Computed values

DFT-r2SCAN run on FeRhCu₂(100) surface [I4̄m2, #119], 5.5 Å thick film finished: total magnetic moment per atom = 1.04 μB per atom
DFT-PBEsol run on MoMn₂B₄ [Immm, #71], neutral V_{B} center (3-fold site), 35-atom cell, chemical potentials of the pure elements finished: E_f = 0.83 eV